* CsNaCd₈Bi₆ (Pmmm, #47), (001) biaxial strain, ε_∥ = +1.5%, ε_⊥ = 0: PBE density of electronic states g(E) within roughly 0.4 eV on either side of the Fermi level 0.286 states/eV per atom, mean biaxial stress (tension positive) 0.674 GPa
* HfMo2CN2 (P-3m1): MACE-MPA-0 (machine-learned potential) G_Hill 96.77 GPa, Hill-averaged Young's modulus 259.8 GPa, elastic constant C11 414.3 GPa, elastic constant C12 206.5 GPa, elastic constant C13 192.6 GPa, elastic constant C33 459.1 GPa
* InGa₂AlO₆ (R3, #146): PBEsol ΔH_f -2.1 eV/atom
* PdFeCo₃Ni₃ (P4mm, #99): AM05 ΔH_f 0.0 eV/atom
* GaAlSb2 (Cm), -2% biaxial strain in the (001) plane: PBE volume 23 Å3/atom
* CoNiSn2 (P4/mmm): PET-OMat-S (machine-learned potential) (remark: without LO-TO splitting) top zone-centre optical mode 168 1/cm
* γ-MoC (P-6m2), at 10 GPa: PBE volume 10 Å3/atom
* Co4GeSi3 (R3): PBEsol volume 11 Å3/atom